Calculated properties

## alpha-TiAu, evaluated at temperature T = 300 K
DFT (r2SCAN) results
remark: metallic, and in good metals electrons carry most of the heat; the lattice part leaves out scattering by electrons, so may be too high
electronic thermal conductivity κe at room temperature estimated using the Wiedemann-Franz law: 46 W/mK
lattice contribution to the thermal conductivity: 11 W/mK
isotopically pure lattice thermal conductivity: 11 W/mK
lattice contribution to the thermal conductivity with 100 nm grains: 6.5 W/mK
lattice component of thermal diffusivity: 4.8 mm²/s
CV: 2.32 MJ/(m³ K)
mode-heat-capacity-weighted average anharmonic linewidth as a percentage of frequency: 0.78

## delta-NbNi3, evaluated at temperature T = 300 K
DFT (r2SCAN) results
remark: metallic, and in good metals electrons carry most of the heat; the lattice part leaves out scattering by electrons, so may be too high
electronic thermal conductivity κe at room temperature estimated using the Wiedemann-Franz law: 30 W/mK
lattice contribution to the thermal conductivity: 14 W/mK
isotopically pure lattice thermal conductivity: 16 W/mK
lattice contribution to the thermal conductivity with 100 nm grains: 11 W/mK
lattice component of thermal diffusivity: 4.5 mm²/s
CV: 3.19 MJ/(m³ K)
mode-heat-capacity-weighted average anharmonic linewidth as a percentage of frequency: 0.60

## dizirconium silicide (I4/mcm), evaluated at temperature T = 300 K
DFT (r2SCAN) results
remark: metallic, and in good metals electrons carry most of the heat; the lattice part leaves out scattering by electrons, so may be too high
electronic thermal conductivity κe at room temperature estimated using the Wiedemann-Franz law: 36 W/mK
lattice contribution to the thermal conductivity: 33 W/mK
isotopically pure lattice thermal conductivity: 37 W/mK
lattice contribution to the thermal conductivity with 100 nm grains: 13 W/mK
lattice component of thermal diffusivity: 17 mm²/s
CV: 1.95 MJ/(m³ K)
mode-heat-capacity-weighted average anharmonic linewidth as a percentage of frequency: 0.42

## Co2AlSi2 (P-3m1), evaluated at temperature T = 300 K
DFT (r2SCAN) results
remark: metallic, and in good metals electrons carry most of the heat; the lattice part leaves out scattering by electrons, so may be too high
electronic thermal conductivity κe at room temperature estimated using the Wiedemann-Franz law: 87 W/mK
lattice contribution to the thermal conductivity: 15 W/mK
isotopically pure lattice thermal conductivity: 15 W/mK
lattice contribution to the thermal conductivity with 100 nm grains: 9.8 W/mK
lattice component of thermal diffusivity: 5.1 mm²/s
CV: 2.92 MJ/(m³ K)
mode-heat-capacity-weighted average anharmonic linewidth as a percentage of frequency: 1.1

## alpha-niobium subcarbide (Pnma), evaluated at temperature T = 300 K
DFT (r2SCAN) results
remark: metallic, and in good metals electrons carry most of the heat; the lattice part leaves out scattering by electrons, so may be too high
electronic thermal conductivity κe at room temperature estimated using the Wiedemann-Franz law: 20 W/mK
lattice thermal conductivity along the a axis: 57 W/mK
b-axis lattice thermal conductivity: 200 W/mK
LTC along the c-axis: 52 W/mK
experimental value: Nb2C (hcp, P63/mmc): thermal conductivity = 17 W/(m K) (296 K)

## Ni4B3 (C2/c), evaluated at temperature T = 300 K
DFT (r2SCAN) results
remark: metallic, and in good metals electrons carry most of the heat; the lattice part leaves out scattering by electrons, so may be too high
electronic contribution to the thermal conductivity (WF law, PBEsol, 300 K): 22 W/mK
lattice thermal conductivity along the a axis: 8.2 W/mK
b-axis lattice thermal conductivity: 6.2 W/mK
LTC along the c-axis: 5.5 W/mK

## scandium digermanide (Cmcm), evaluated at temperature T = 300 K
DFT (r2SCAN) results
remark: metallic, and in good metals electrons carry most of the heat; the lattice part leaves out scattering by electrons, so may be too high
electronic thermal conductivity κe at room temperature estimated using the Wiedemann-Franz law: 38 W/mK
lattice contribution to the thermal conductivity: 6.9 W/mK
isotopically pure lattice thermal conductivity: 7.2 W/mK
lattice contribution to the thermal conductivity with 100 nm grains: 4.6 W/mK
lattice component of thermal diffusivity: 3.3 mm²/s
CV: 2.13 MJ/(m³ K)
mode-heat-capacity-weighted average anharmonic linewidth as a percentage of frequency: 1.7

## Pd3B (Pnma), evaluated at temperature T = 300 K
DFT (r2SCAN) results
remark: metallic, and in good metals electrons carry most of the heat; the lattice part leaves out scattering by electrons, so may be too high
electronic thermal conductivity κe at room temperature estimated using the Wiedemann-Franz law: 50 W/mK
lattice contribution to the thermal conductivity: 3.4 W/mK
isotopically pure lattice thermal conductivity: 3.4 W/mK
lattice contribution to the thermal conductivity with 100 nm grains: 2.8 W/mK
lattice component of thermal diffusivity: 1.1 mm²/s
CV: 2.94 MJ/(m³ K)
mode-heat-capacity-weighted average anharmonic linewidth as a percentage of frequency: 3.9

## TiW7 (Im-3m), evaluated at temperature T = 300 K
DFT (r2SCAN) results
remark: metallic, and in good metals electrons carry most of the heat; the lattice part leaves out scattering by electrons, so may be too high
electronic thermal conductivity κe at room temperature estimated using the Wiedemann-Franz law: 130 W/mK
lattice contribution to the thermal conductivity: 70 W/mK
isotopically pure lattice thermal conductivity: 78 W/mK
lattice contribution to the thermal conductivity with 100 nm grains: 30 W/mK
lattice component of thermal diffusivity: 29 mm²/s
CV: 2.46 MJ/(m³ K)
mode-heat-capacity-weighted average anharmonic linewidth as a percentage of frequency: 0.11

## tetragonal pentamolybdenum trisilicide, evaluated at temperature T = 300 K
DFT (r2SCAN) results
remark: metallic, and in good metals electrons carry most of the heat; the lattice part leaves out scattering by electrons, so may be too high
electronic thermal conductivity κe at room temperature estimated using the Wiedemann-Franz law: 17 W/mK
lattice contribution to the thermal conductivity: 15 W/mK
isotopically pure lattice thermal conductivity: 16 W/mK
lattice contribution to the thermal conductivity with 100 nm grains: 8.5 W/mK
lattice component of thermal diffusivity: 5.8 mm²/s
CV: 2.57 MJ/(m³ K)
mode-heat-capacity-weighted average anharmonic linewidth as a percentage of frequency: 0.59
experimental value: thermal conductivity = 21.8 W/(m K) (293 K)

## anti-CdI2-type dititanium oxide, evaluated at temperature T = 300 K
DFT (r2SCAN) results
remark: metallic, and in good metals electrons carry most of the heat; the lattice part leaves out scattering by electrons, so may be too high
electronic thermal conductivity κe at room temperature estimated using the Wiedemann-Franz law: 38 W/mK
lattice contribution to the thermal conductivity: 42 W/mK
isotopically pure lattice thermal conductivity: 47 W/mK
lattice contribution to the thermal conductivity with 100 nm grains: 27 W/mK
lattice component of thermal diffusivity: 15 mm²/s
CV: 2.82 MJ/(m³ K)
mode-heat-capacity-weighted average anharmonic linewidth as a percentage of frequency: 0.50

## merenskyite (palladium ditelluride), evaluated at temperature T = 300 K
r2SCAN+rVV10 results
remark: metallic, and in good metals electrons carry most of the heat; the lattice part leaves out scattering by electrons, so may be too high
κe at room temperature (Wiedemann–Franz, r2SCAN): 31 W/mK
lattice contribution to the thermal conductivity: 7.0 W/mK
isotopically pure lattice thermal conductivity: 7.2 W/mK
lattice contribution to the thermal conductivity with 100 nm grains: 5.3 W/mK
lattice component of thermal diffusivity: 4.3 mm²/s
CV: 1.64 MJ/(m³ K)
mode-heat-capacity-weighted average anharmonic linewidth as a percentage of frequency: 0.92